[GW (G₀W₀@PBEsol)] Ga2SeS (space group #10): calculated band gap = 2.2 eV
[hybrid DFT (HSE06)] InGa3PAs3 (space group R3m), (11-20) surface, 6.1 Å film: surface energy per unit area = 0.7 J m⁻²
[DFT-PBEsol] Zr3FeCu (space group #12): min. optical phonon freq. at Γ (imag. as negative) = 62.87 cm^-1
[DFT (r2SCAN)] Cd3ZnSSe3 (space group Pm), neutral Se vacancy (site 3 of 3), 32-atom cell, from the pure elements: energy of formation = 2.5 eV
[PET-OMat-S (machine-learned potential)] Hf4SiN3 (space group P63/mmc), neutral Hf vacancy (6-fold site), 48-atom cell, from the pure elements: energy of formation = 2.3 eV
[DFT (r2SCAN)] TaVPd10 (space group C2/m): net magnetization = 0.2 μB per atom
[rVV10] Ga6N3P2As (space group #21): calculated widest band gap in the vicinity of the Fermi level = 0.633 eV, calculated electronic gap between occupied and empty levels = 0.633 eV
[SevenNet-l3i5 (machine-learned potential)] HfTiNi2GaBi (space group #43): formation energy = -0.4 eV atom⁻¹
[hybrid DFT (HSE06)] Ag2InGaSe2Te2 (space group #5), (1 0 0) surface, 9.3 Å thin film (remark: doubtful: the cells may differ in a second way, such as a distortion that only some of them made, so their differences needn't come from the stated change): electron affinity (EA) = 3.6 eV
[PET-MAD-S 1.6 (machine-learned potential)] Pd2Au8Al (space group #12): V/N = 17 A^3/atom
[HISS] SnGeTe2 (space group #8), (0 1 0) surface, 10.7 Å thin film: calculated E_g^dir = 0.933 eV
[DFT-PBEsol] Hf2TeSe (space group #7): formation energy = -0.9 eV atom⁻¹